DFT results

r²SCAN on r²SCAN+rVV10 geometries gives a substrate-free HfO<sub>2</sub> film 8 cation layers thick, cut parallel to the (111) plane of the monoclinic P21/c crystal (with 4 H2O taken up on each face per 49 Å² cell) (remark: the same calculation in r2SCAN+rVV10 missed its lab check) a γ<sub>surf</sub> (mean of both faces, relative to the crystal and free H2O at 0 K) of -0.19 J m⁻² and an energy of adsorption on the initially bare film, per H<sub>2</sub>O (negative when energetically favoured) of -1.272 eV.

transition-state theory on RPBE//r²SCAN+rVV10 gives the reaction O-Zr(C5H5)(NMe2)2* + NH3 → O-Zr(C5H5)(NH2)(NMe2)* + HNMe2 (co-reactant's ligand exchange; following O-H* + ZrCp(NMe2)3 → O-Zr(C5H5)(NMe2)2* + HNMe2; the grafted Zr is bonded to one O of the surface) on silanol-terminated SiO<sub>2</sub>(101) in the α-cristobalite structure, α<sub>OH</sub> = 4.9 OH/nm² (single silanols only) (1.63 nm² cell) (remark: r2SCAN+rVV10 missed its lab check on barriers; a barrierless path may exist; a higher saddle may lie on the way; a lower path may exist; other bonds change too; the products lie above the transition state) a log10(rate/s⁻¹) per free site from the gas at 1 Torr, 100 °C of -10.7, a log10(rate/s⁻¹) per free site from the gas at 1 Torr, 200 °C of -8.3, a log10(rate/s⁻¹) per free site from the gas at 1 Torr, 300 °C of -6.6 and a log10(rate/s⁻¹) per free site from the gas at 1 Torr, 400 °C of -5.5.

ωB97M-V with measured sublimation enthalpies predicts that the reaction Ru(CH2CHCHCH2)(PhEt)(g) + 16 O2(g) → Ru(s) + 12 CO2(g) + 8 H2O(g) (PhEt: ethylbenzene) (remark: this method missed its lab check) has a reaction enthalpy at 298 K of -69.92 eV.

r²SCAN+rVV10 on r²SCAN geometries gives decohesion at a (111) layer of aluminum atoms substituting for copper in Cu (Fm-3m) (4.52 Al per nm² or 1 per 4 primitive cells of the plane, neutral cell, cut between atomic planes 2.06 Å apart) (remark: not checked against measurements) a change in unrelaxed cleavage energy per Al atom with respect to the pristine crystal of -0.26 eV, a σ<sub>max</sub> of the rigid traction–separation curve (estimated at the r²SCAN peak position) of 23.3 GPa and a relative shift of the maximum traction from the pure-crystal value, estimated at the opening of maximum traction in r2SCAN of -3.0 %.

r²SCAN+rVV10 gives yttrium-doped wurtzite AlN (16.7% of cation sites) ((0001) film at 0% biaxial strain, one quasi-random Al40Y8N48 cell, uniform polarization reversal through the layered hexagonal structure) (remark: this method missed its lab check; real films switch at far lower fields) a forward intrinsic coercive field (maximum-slope estimate from the switching path) of 33.7 MV/cm and an intrinsic coercive field for backward switching, from the steepest slope of the energy path of 33.2 MV/cm.

r²SCAN predicts that the 96 O atoms in reduced-density amorphous InGaZnO<sub>4</sub> (ρ = 4.75 g cm⁻³) (defect-free, quenched sample 2) (remark: not checked against measurements; a learned potential made the glass) has an O 1s XPS binding energy shift from the all-O average (initial-state approximation, mean of the 11 sites bonded to 1 In and 2 Ga) of 0.09 eV, an average initial-state O 1s XPS chemical shift from the overall mean binding energy for the 18 atoms coordinated to 1 In, 1 Ga and 1 Zn of -0.09 eV, an average initial-state O 1s XPS chemical shift from the overall mean binding energy for the 5 atoms coordinated to 1 In, 1 Ga and 2 Zn of 0.47 eV, an O 1s XPS binding energy shift from the all-O average (initial-state approximation, mean of the 7 sites bonded to 1 In and 2 Zn) of -0.48 eV and an O 1s XPS binding energy shift from the all-O average (initial-state approximation, mean of the 3 sites bonded to 1 In and 3 Zn) of -0.01 eV.

r²SCAN (VASP) gives substitutional Si on the Sc sublattice at an anti-phase boundary on (111) in Al3 Sc1 (Pm-3m) (with a shift of 1/2[1-10]) a defect relaxation volume away from the fault, in the bulk-like region of -1.4 Å³.

r²SCAN gives Nb1 Pd2 (Immm) (r2SCAN structure, axes a < b < c) a Fermi velocity averaged over the Fermi surface of 6.21 ×10⁵ m/s.

optB88-vdW//rev-vdW-DF2 predicts that the decomposition of Ta(N(CH<sub>3</sub>)<sub>2</sub>)3* to Ta(N(CH<sub>3</sub>)<sub>2</sub>)2* and N(CH<sub>3</sub>)<sub>2</sub>* on the aluminum-terminated (110) surface of Al<sub>3</sub>Ta (remark: this method puts whole depositions too far uphill) has a reaction energy E<sub>rxn</sub>, non-interacting separate adsorbates of -0.14 eV.

r²SCAN+rVV10 gives the coincidence interface of C54 TiSi2(001) with Ta-terminated WC-type TaN(0001) (matched at 7:19 surface cells, rotated by 4.2°, TaN strained by -1.2% and -1.8%, with a the shortest axis and c the longest) (remark: the same calculation in r2SCAN missed its lab check; an idealized interface) a thermodynamic work of adhesion of 4.76 J m⁻².

PBEsol on r²SCAN geometries gives Y on Al's site (3.6 Å into the amorphous Al2O3 from the electrode's outer plane; nearest its centre are Y at 0.0 Å, O at 2.2 Å and O at 2.3 Å) in a stack of TiN(001)/amorphous Al<sub>2</sub>O<sub>3</sub>/TiN(001) with an excess of 5.2 O atoms nm⁻² (remark: atoms' shifts narrowly missed their lab check; one small model of the interface; the stack has a lower, rebuilt form; includes a wider rearrangement of the stack; atoms move off their sites) a defect-induced initial-state O 1s core-level shift for one atom 2.2 Å from the defect center of -0.07 eV, a defect-induced initial-state O 1s core-level shift for one atom 2.3 Å from the defect center of 0.12 eV, a defect-induced chemical shift of the oxygen 1s binding energy (initial state, one atom, lower-valued of 2 environments at 2.4 Å from the defect centre) of 0.01 eV, a defect-induced ΔE<sub>B</sub>(O 1s) (initial state, one atom 2.4 Å from the defect center, higher of 2 distinct values there) of 0.87 eV, a defect-induced chemical shift of the oxygen 1s binding energy (initial state, one atom, lower-valued of 2 environments at 2.5 Å from the defect centre) of 0.31 eV and a defect-induced ΔE<sub>B</sub>(O 1s) (initial state, one atom 2.5 Å from the defect center, higher of 2 distinct values there) of 0.57 eV.

optB88-vdW//rev-vdW-DF2 gives SiO adsorbed on Mo(110) already carrying 16.9 Si adatoms per square nanometre (1.12 nm² cell) (remark: the same calculation in rev-vdW-DF2 missed its lab check on clean surfaces) an adsorption energy ΔE<sub>ads</sub> (exothermic negative) of -2.02 eV and a change in E<sub>ads</sub> with respect to the pristine surface (positive = less strongly bound) of 1.24 eV.